DFT results

With one-shot HSE06 on r²SCAN+rVV10 orbitals and geometries, we obtain for an unsupported (001) nanosheet comprising 7 cationic layers of m-ZrO2 (P21/c) (unpassivated) (remark: not checked against measurements) a surface energy (mean of both faces) of 1.48 J/m² and an energy relative to the bulk monoclinic (P21/c) phase of 354.1 meV per cation.